Simulation summary

PET-MAD-S 1.6 (machine-learned potential) predicts that In3AlSb3As (R3m) has a lowest ω_opt(Γ) (< 0 if imaginary) of 40.23 cm⁻¹. GGA-PBE predicts that RbVCl3 (P63/mmc) ((0001) biaxial strain, ε = +2.25%) has a lowest ω_opt(Γ) (< 0 if imaginary) of 12.64 cm⁻¹. PET-MAD-S 1.6 (machine-learned potential) gives AgInAsCl (P3m1) (+2% biaxial strain in (0001), no Poisson relaxation) a lowest ω_opt(Γ) (< 0 if imaginary) of 22.78 cm⁻¹. GGA-PBEsol gives HgZn3Se2Te2 (Pmm2) (uniaxial [100] strain of +1.5%, laterally clamped) a lowest ω_opt(Γ) (< 0 if imaginary) of 24.76 cm⁻¹. GFN1-xTB (tight binding) predicts that ordered Ge0.25Si0.75 (R3m) ((0001) biaxial strain, ε = +1.5%) has a lowest ω_opt(Γ) (< 0 if imaginary) of 79.83 cm⁻¹. GGA-PBE gives GeSc2SeTe3 (Imm2) a lowest ω_opt(Γ) (< 0 if imaginary) of -45.45 cm⁻¹. GFN1-xTB (tight binding) gives BN (Fmm2) (at 3 GPa) a lowest ω_opt(Γ) (< 0 if imaginary) of 621.5 cm⁻¹. SevenNet-l3i5 (machine-learned potential) gives WMoRu3Co3 (Pm) a lowest ω_opt(Γ) (< 0 if imaginary) of 56.01 cm⁻¹. MACE-MPA-0+D3(BJ) (machine-learned potential) gives hexagonal HgO ((0001) biaxial strain, ε = +0.75%) a lowest ω_opt(Γ) (< 0 if imaginary) of 43.38 cm⁻¹. EAM (force field) gives Fe2Pt3AuNi2 (Pmm2) a lowest ω_opt(Γ) (< 0 if imaginary) of 76.94 cm⁻¹. GGA-PBEsol gives NiAs-type AuSn (+4.5% [0001]/[11-20] shear strain) a lowest ω_opt(Γ) (< 0 if imaginary) of 52.83 cm⁻¹. rigid-ion Morse (force field) predicts that SnSiGe2O8 (P2/m) has a lowest ω_opt(Γ) (< 0 if imaginary) of -118.4 cm⁻¹.